Computed values

Task: estimate the LAK on r2SCAN geometries result for a Zn atom (bonded to 4 O at 1.88 to 2.01 Å) in non-crystalline In–Ga–Zn oxide with [In]:[Ga]:[Zn] = 3:1:1 (quenched, defect-free, sample ID 6) (remark: such values missed their lab check; a learned potential made the glass).
Answer: C_Q(⁶⁷Zn) 20.5 MHz

Task: estimate the LAK on r2SCAN geometries result for a Zn atom (bonded to 4 O; to 5 O without the defect; 2.48 Å from the defect) at interstitial H (charge +1; as a hydroxyl; nearest metals Zn at 2.5 Å, Ga at 2.5 Å, Zn at 2.5 Å, Zn at 2.6 Å and Ga at 2.8 Å) in amorphous gallium-zinc oxide (1:1 Ga:Zn) (remark: such values missed their lab check; a learned potential made the glass; includes a lasting rearrangement of the glass).
Answer: C_Q(⁶⁷Zn) -18.4 MHz

Q: What does HSE06 on r2SCAN geometries give for a Zn atom (bonded to 3 O; to 4 O without the defect; 1.68 Å from the defect) at an O vacancy (charge 0; the missing O was bonded to 4 Zn; nearest metals Zn at 1.6 Å, Zn at 1.7 Å, Zn at 1.7 Å, Zn at 2.0 Å and Zn at 3.1 Å) in amorphous Ga-Zn oxide (Ga:Zn = 1:5) (remark: such values missed their lab check; a learned potential made the glass; the sign means little, as η is near 1)?
A: The C_Q(⁶⁷Zn) is -17.1 MHz.

Q: What does DFT-r2SCAN give for a Zn atom (bonded to 3 O and 1 H; to 4 O without the defect; 1.81 Å from the defect) at interstitial H (charge -1; as H on metal; nearest metals Zn at 1.7 Å, Zn at 1.8 Å, Zn at 2.8 Å, Zn at 3.0 Å and In at 3.0 Å) in non-crystalline In–Ga–Zn oxide with [In]:[Ga]:[Zn] = 1:1:2 (remark: such values missed their lab check; a learned potential made the glass; usually not the lowest form at this charge)?
A: The C_Q(⁶⁷Zn) is 17.8 MHz and the electric-field-gradient (EFG) asymmetry η is 0.51.

Task: estimate the HSE06 on r2SCAN geometries result for a Zn atom (bonded to 3 O; to 4 O without the defect; 3.12 Å from the defect) at interstitial H (charge -1; as a hydroxyl; nearest metals Zn at 2.5 Å, Zn at 2.6 Å, Ga at 2.7 Å, In at 2.7 Å and In at 2.8 Å) in amorphous In-Ga-Zn oxide (In:Ga:Zn = 5:1:6) (remark: such values missed their lab check; a learned potential made the glass; it may ionize in a larger cell; metals trap two of the electrons, and in HSE06 such forms are almost never as stable as charge +1; includes a lasting rearrangement of the glass).
Answer: C_Q(⁶⁷Zn) 28.5 MHz

Q: What does LAK on r2SCAN geometries give for a Zn atom (bonded to 4 O; 3.67 Å from the defect) at an O vacancy holding two H (charge 0; as two H on metals; the missing O was bonded to 1 In and 2 Ga; nearest metals In at 1.9 Å, Ga at 2.0 Å, Ga at 2.5 Å, Ga at 3.2 Å and Ga at 3.6 Å) in amorphous In-Ga-Zn oxide (In:Ga:Zn = 2:3:1) (remark: such values missed their lab check; a learned potential made the glass; includes a lasting rearrangement of the glass)?
A: The C_Q(⁶⁷Zn) is 20.4 MHz.

Task: estimate the DFT-r2SCAN result for a Zn atom (bonded to 4 O; 3.78 Å from the defect) at interstitial H (charge -1; as a hydroxyl; nearest metals Zn at 2.1 Å, Zn at 2.3 Å, Zn at 2.4 Å, In at 2.5 Å and In at 2.7 Å) in non-crystalline In–Ga–Zn oxide with [In]:[Ga]:[Zn] = 2:1:3 (remark: such values missed their lab check; a learned potential made the glass; the structure isn't a minimum in HSE06; metals trap two of the electrons, and in HSE06 such forms are almost never as stable as charge +1; includes a lasting rearrangement of the glass).
Answer: C_Q(⁶⁷Zn) 21.8 MHz and electric-field-gradient (EFG) asymmetry η 0.88

Task: estimate the HSE06 on r2SCAN geometries result for a Zn atom (neighbours O at 1.88, 1.92, 1.99 and 2.04 Å; nearest metal Zn at 2.94 Å; 2.89 Å from the defect) at an O vacancy (charge +2; the missing O was bonded to 1 Ga and 3 Zn; nearest metals Zn at 2.5 Å, Zn at 2.7 Å, Zn at 2.8 Å, Zn at 2.9 Å and Ga at 3.0 Å) in amorphous gallium-zinc oxide (1:2 Ga:Zn) (remark: such values missed their lab check; a learned potential made the glass; includes a lasting rearrangement of the glass).
Answer: C_Q(⁶⁷Zn) -22.4 MHz and electric-field-gradient (EFG) asymmetry η 0.52

Q: What does r2SCAN with semicore states give for a Zn atom (bonded to 4 O at 1.91 to 2.11 Å) in amorphous Ga-Zn oxide (Ga:Zn = 5:1) (defect-free, quenched sample 7) (remark: such values missed their lab check; a learned potential made the glass)?
A: The C_Q(⁶⁷Zn) is -27.0 MHz.

Q: What does LAK on r2SCAN geometries give for a Zn atom (bonded to 4 O at 1.96 to 1.99 Å) in amorphous In-Ga-Zn oxide (In:Ga:Zn = 1:3:6) (defect-free, quenched sample 7) (remark: such values missed their lab check; a learned potential made the glass)?
A: The C_Q(⁶⁷Zn) is -12.1 MHz.

Q: What does LAK on r2SCAN geometries give for a Zn atom (bonded to 4 O; 3.61 Å from the defect) at an O vacancy with one H 3.5 Å away (charge -1; as H on metal; the missing O was bonded to 1 In and 3 Zn; the metals nearest to the vacant site are In at 1.6 Å, In at 1.8 Å, Zn at 2.0 Å, Zn at 3.6 Å and In at 3.9 Å) in amorphous InGaZnO4 (cooled at 270 K/ps) (remark: such values missed their lab check; a learned potential made the glass; metals trap two of the electrons, and in HSE06 such forms are almost never as stable as charge +1; includes a lasting rearrangement of the glass)?
A: The C_Q(⁶⁷Zn) is 42.5 MHz.

Task: estimate the LAK on r2SCAN geometries result for a Zn atom (bonded to 3 O; 3.98 Å from the defect) at interstitial H (charge -1; as H on metal; nearest metals In at 1.7 Å, Zn at 1.8 Å, In at 2.1 Å, In at 3.3 Å and In at 3.4 Å) in amorphous In-Zn oxide (In:Zn = 2:1) (remark: such values missed their lab check; a learned potential made the glass; usually not the lowest form at this charge).
Answer: C_Q(⁶⁷Zn) 51.8 MHz

Task: estimate the DFT-r2SCAN result for a Zn atom (bonded to 4 O; to 5 O without the defect; 3.29 Å from the defect) at interstitial H (charge -1; as H on metal; nearest metals In at 1.8 Å, Zn at 1.9 Å, In at 2.8 Å, Zn at 2.9 Å and In at 2.9 Å) in amorphous indium-zinc oxide (5:1 In:Zn) (remark: such values missed their lab check; a learned potential made the glass; usually not the lowest form at this charge).
Answer: C_Q(⁶⁷Zn) -16.6 MHz and electric-field-gradient (EFG) asymmetry η 0.50

Q: What does LAK on r2SCAN geometries give for a Zn atom (bonded to 4 O at 1.87 to 2.09 Å) in amorphous In-Ga-Zn oxide (In:Ga:Zn = 1:4:1) (defect-free, quenched sample 5) (remark: such values missed their lab check; a learned potential made the glass)?
A: The C_Q(⁶⁷Zn) is 26.4 MHz.

Q: What does LAK on r2SCAN geometries give for a Zn atom (bonded to 4 O; 3.73 Å from the defect) at an O vacancy (charge 0; the missing O was bonded to 1 In and 3 Zn; nearest metals Zn at 1.5 Å, Zn at 2.0 Å, Zn at 2.4 Å, In at 2.5 Å and Zn at 3.1 Å) in amorphous indium-zinc oxide (1:5 In:Zn) (remark: such values missed their lab check; a learned potential made the glass)?
A: The C_Q(⁶⁷Zn) is 13.2 MHz.

Q: What does DFT-r2SCAN give for a Zn atom (bonded to 5 O; 2.50 Å from the defect) at interstitial H (charge +1; as a hydroxyl; nearest metals Zn at 2.2 Å, Zn at 2.3 Å, Zn at 2.5 Å, Zn at 2.7 Å and Zn at 2.7 Å) in amorphous indium-zinc oxide (1:3 In:Zn) (remark: such values missed their lab check; a learned potential made the glass)?
A: The C_Q(⁶⁷Zn) is 21.4 MHz and the electric-field-gradient (EFG) asymmetry η is 0.27.

Q: What does DFT-r2SCAN give for a Zn atom (bonded to 4 O; 3.81 Å from the defect) at an O vacancy (charge 0; the missing O was bonded to 3 In and 1 Zn; nearest metals Zn at 1.5 Å, In at 2.1 Å, In at 2.1 Å, In at 2.6 Å and In at 3.5 Å) in amorphous In-Ga-Zn oxide (In:Ga:Zn = 2:1:1) (remark: such values missed their lab check; a learned potential made the glass; it may ionize in a larger cell)?
A: The C_Q(⁶⁷Zn) is 20.9 MHz and the electric-field-gradient (EFG) asymmetry η is 0.70.

Task: estimate the r2SCAN with semicore states result for a Zn atom (bonded to 5 O at 1.92 to 2.39 Å) in non-crystalline In–Ga–Zn oxide with [In]:[Ga]:[Zn] = 1:1:4 (quenched, defect-free, sample ID 5) (remark: such values missed their lab check; a learned potential made the glass).
Answer: C_Q(⁶⁷Zn) -27.6 MHz

Task: estimate the r2SCAN with semicore states result for a Zn atom (bonded to 5 O at 1.91 to 2.37 Å) in non-crystalline In–Ga–Zn oxide with [In]:[Ga]:[Zn] = 4:1:1 (quenched, defect-free, sample ID 5) (remark: such values missed their lab check; a learned potential made the glass).
Answer: C_Q(⁶⁷Zn) -21.8 MHz

Task: estimate the DFT-r2SCAN result for a Zn atom (bonded to 4 O; 3.57 Å from the defect) at interstitial H (charge -1; as H on metal; nearest metals Zn at 1.7 Å, Zn at 1.7 Å, In at 3.2 Å, In at 3.2 Å and Zn at 3.5 Å) in non-crystalline In–Ga–Zn oxide with [In]:[Ga]:[Zn] = 2:1:2 (remark: such values missed their lab check; a learned potential made the glass; usually not the lowest form at this charge).
Answer: C_Q(⁶⁷Zn) 22.0 MHz and electric-field-gradient (EFG) asymmetry η 0.50

Task: estimate the DFT-r2SCAN result for a Zn atom (bonded to 3 O; to 4 O without the defect; 2.74 Å from the defect) at interstitial H (charge -1; as a hydroxyl; nearest metals Zn at 2.2 Å, In at 2.5 Å, Zn at 2.5 Å, Zn at 2.6 Å and Zn at 2.7 Å) in amorphous indium-zinc oxide (1:2 In:Zn) (remark: such values missed their lab check; a learned potential made the glass; it may ionize in a larger cell; metals trap two of the electrons, and in HSE06 such forms are almost never as stable as charge +1; includes a lasting rearrangement of the glass).
Answer: C_Q(⁶⁷Zn) 8.9 MHz and electric-field-gradient (EFG) asymmetry η 0.82

Q: What does LAK on r2SCAN geometries give for a Zn atom (bonded to 5 O; 3.12 Å from the defect) at interstitial H (charge -1; as a hydroxyl; nearest metals Ga at 2.4 Å, Zn at 2.7 Å, Ga at 2.7 Å, Ga at 3.0 Å and Zn at 3.1 Å) in amorphous gallium-zinc oxide (2:1 Ga:Zn) (remark: such values missed their lab check; a learned potential made the glass; metals trap two of the electrons)?
A: The C_Q(⁶⁷Zn) is 15.4 MHz.

Task: estimate the HSE06 on r2SCAN geometries result for a Zn atom (bonded to 3 O; to 4 O without the defect; 2.06 Å from the defect) at an O vacancy (charge 0; the missing O was bonded to 1 In, 2 Ga and 1 Zn; nearest metals In at 1.6 Å, Ga at 2.0 Å, Zn at 2.1 Å, Ga at 2.2 Å and Zn at 3.6 Å) in non-crystalline In–Ga–Zn oxide with [In]:[Ga]:[Zn] = 1:3:2 (remark: such values missed their lab check; a learned potential made the glass).
Answer: C_Q(⁶⁷Zn) 28.9 MHz